SnRh2Y6 in No. 71 / r2SCAN / unscreened intraband plasma energy 1.72 eV / minimum principal-axis bare plasma energy ħω_p,min 1.51 eV / lowest plasmon energy 12.78 eV / solar absorptance of an opaque sample 46 % / luminous transmittance of a 10 nm thick film 25 % / hyperbolic bandwidth 0.00 eV
Ga4PtBa in No. 51 / r2SCAN / Ba 5d contribution to N(EF) in states per eV per Ba atom 0.23 / Pt 5d contribution to N(EF) in states per eV per Pt atom 0.17 / Ga 4s contribution to N(EF) in states per eV per Ga atom 0.074 / Ga 4p contribution to N(EF) in states per eV per Ga atom 0.21